First-principles data

amorphous In-Zn-O with In:Zn = 1:1, In atom (bonded to 5 O; 3.62 Å from the defect) at an O vacancy holding one H (charge +1; as H on metal; the missing O was bonded to 1 In and 3 Zn; nearest metals Zn at 1.9 Å, Zn at 2.0 Å, Zn at 2.2 Å, In at 2.4 Å and Zn at 3.0 Å) | HSE06 on r2SCAN geometries (remark: such values missed their lab check, which had only other elements; a learned potential made the glass) | QCC C_Q for In-115 -328 MHz
4H-SiC(0001), with one H on each top Si atom, etch step (*C)3SiH + HCl(g) → (*C)3SiCl + H2(g) (HCl replacing H), 0.98 nm² cell | r2SCAN+rVV10 (remark: on the hexagonally stacked one of this polytype's two terraces) | highest occupied eigenvalue of the reacted slab, referenced to the vacuum level, with no gas-phase products present -6.28 eV | E_LUMO of the reacted slab (E_vac = 0, any gas product removed) -3.45 eV | dipole moment change Δμ_z per cell (z pointing out of the surface, after minus before the step, any volatile product removed) -0.08 e Å
Si(CH3)2(N(CH3)2) surface species on W(110) | optB88-vdW//rev-vdW-DF2 (remark: the same calculation in rev-vdW-DF2 missed its lab check) | formation energy (gas-phase reference states: CH4, NH3, SiH4, H2) -0.19 eV
amorphous mixed oxide of indium, gallium and zinc in the atomic proportions 3:1:2, interstitial H (charge 0; as H on metal; nearest metals Zn at 1.7 Å, In at 1.9 Å, In at 2.8 Å, Zn at 2.9 Å and Zn at 3.0 Å) | LAK on r2SCAN geometries (remark: not checked against measurements; a learned potential made the glass; the structure isn't a minimum in HSE06; this form is never the stable one in HSE06) | rms EPR linewidth ΔB_rms (whole pattern, In, Ga and H hyperfine structure) 15.1 mT | standard deviation of the full EPR spectrum due to In, Ga and H hyperfine splittings excluding the largest-contributing nucleus 11.0 mT | spin participation number divided by the number of atoms in the cell (N ≈ 170) 0.064
α-cristobalite SiO2(101) with a single-silanol density of 4.9 × 10^14 cm⁻², etch step (*O)2(*S)SiF + HCl(g) → (*O)(*S)SiClF + *OH (HCl breaking the Si-O back bond; S in place of one of the site's O neighbours), 1.63 nm² surface cell | rev-vdW-DF2//r2SCAN+rVV10 (remark: r2SCAN+rVV10 missed its lab check on barriers) | barrier height measured from the adsorbed state 1.41 eV | energy of the TS referenced to the separated reactants 1.10 eV | activation energy of the reverse reaction 0.27 eV
carbon interstitial (C_i) in the vicinity of the SiO2–4H-SiC(11-20) interface, 0.9 Å into the amorphous SiO2 from interface 1, bonded to 1 C + 1 O at charge +2, bonded to 1 O at charge -2 | TASK (remark: one site in one model; includes a wider rearrangement of the stack; the defect moves or rebonds away from this site; not converged with the cell's size; its depth differs with its charge; the same calculation in HSE06 missed its lab check) | effective Hubbard correlation energy U of the defect at charge 0 3.21 eV | effective Hubbard correlation energy U of the defect at charge -1 -0.84 eV
the gas-phase reaction AlCl2Br → AlClBr + Cl | a collision-limit estimate on PBE0-D3(BJ) (remark: not checked against measurements) | log10 of an upper bound on the high-pressure rate constant in s⁻¹ at 200 °C -34.2 | log10 of an upper bound on the high-pressure rate constant in s⁻¹ at 300 °C -25.3 | log10 of an upper bound on the high-pressure rate constant in s⁻¹ at 400 °C -19.0
gaseous SrMe⁻, anion of: methylstrontium | ωB97M-V//ωB97X-D3(BJ) | GS spin multiplicity 1